First-principles data

* ZnCd2Te2Se (Cmc21): r2SCAN+rVV10 electron effective mass 0.11 electron masses
* HfZnO3 (R-3c): r2SCAN meta-GGA electron effective mass 0.42 electron masses
* β-VLi3O4: r2SCAN meta-GGA electron effective mass 18.00 electron masses
* BaNa4O3 (Cc): r2SCAN meta-GGA electron effective mass 0.41 electron masses
* CuPO3F (P-1): r2SCAN meta-GGA electron effective mass 31.00 electron masses
* SrCuO2 (Cmcm): r2SCAN meta-GGA electron effective mass 2.50 electron masses
* AcCs5O4 (C2/m): r2SCAN+rVV10 electron effective mass 0.45 electron masses
* ZrLiCsBr6 (P-31c): r2SCAN+rVV10 electron effective mass 7.80 electron masses
* Na2LiMnCl6 (P1): r2SCAN+U electron effective mass 11.00 electron masses
* C5H9LuN2O8 (C2221): r2SCAN+rVV10 electron effective mass 5.70 electron masses
* ZnMgSe2 (Cm): r2SCAN+rVV10 electron effective mass 0.18 electron masses
* Tc2AcNaO8 (I-4): r2SCAN meta-GGA electron effective mass 2.50 electron masses
* SnAl2Na2O6 (P-31m): r2SCAN meta-GGA electron effective mass 0.44 electron masses
* Np2MnNa3Se6 (C2/m): r2SCAN+rVV10 electron effective mass 5.50 electron masses
* K2U3O8(TeO3)2 (P-1): r2SCAN meta-GGA electron effective mass 37.00 electron masses
* ReClF3 (P-1): r2SCAN+rVV10 electron effective mass 6.90 electron masses
* C12H10CuN12 (P-1): r2SCAN+rVV10 electron effective mass 44.00 electron masses
* TiMnRbCl6 (C2/c): r2SCAN+U+rVV10 electron effective mass 19.00 electron masses
* Ca2BN2Cl (R-3m): r2SCAN meta-GGA electron effective mass 0.47 electron masses
* V2O5 (Fdd2): r2SCAN meta-GGA electron effective mass 2.60 electron masses
* KSc(SO4)2 (C2/m): r2SCAN meta-GGA electron effective mass 3.60 electron masses
* YSF (R-3m): r2SCAN meta-GGA electron effective mass 0.66 electron masses
* AcCa2KTe4 (P2/m): r2SCAN+rVV10 electron effective mass 0.43 electron masses
* BiCdBa2Sb (Cmc21): r2SCAN+rVV10 electron effective mass 0.18 electron masses
* Au2BaGeSeS3 (P1): r2SCAN+rVV10 electron effective mass 0.33 electron masses
* Ba2AlAmO5 (P21): r2SCAN meta-GGA electron effective mass 32.00 electron masses
* Cd3Ca2O5 (C2/m): r2SCAN meta-GGA electron effective mass 0.27 electron masses
* ZrCu2Ba2S5 (C2/m): r2SCAN meta-GGA electron effective mass 0.64 electron masses
* VNbEu2O6 (P21/c): r2SCAN+U electron effective mass 11.00 electron masses
* NiSr2H5 (I4mm): r2SCAN meta-GGA electron effective mass 0.96 electron masses
* Hg7Ag2P8I6 (C2/m): r2SCAN+rVV10 electron effective mass 0.54 electron masses
* AuLaO3 (Pbcm): r2SCAN meta-GGA electron effective mass 3.30 electron masses